Computed values

r2SCAN predicts that orthorhombic AlPdSm (Pnma, no. 62) has a Sm 5d partial density of states at the Fermi level per eV per Sm atom of 0.64, a Pd 4d partial density of states at the Fermi level per eV per Pd atom of 0.12 and an Al 3p partial density of states at the Fermi level per eV per Al atom of 0.43.